Computed values

r2SCAN gives Sc2FeZn4Ge2 (I4/mmm) an E_f of -0.36 eV per atom. WC predicts that AuAg2SnBi (P3m1) has a density of electronic states g(E) within roughly 0.2 eV on either side of the Fermi level of 0.460 states/eV per atom.